DFT results

| compound | system | functional | length of the shortest adsorbate-to-surface N-Pt bond [Å] |
|---|---|---|---|
| NH3 on p(2×2)-O/Pt(111), 0.25 ML O in fcc hollows | intact molecule, surface coverage 0.94 nm^-2 | vdW-DF2 | 2.24 |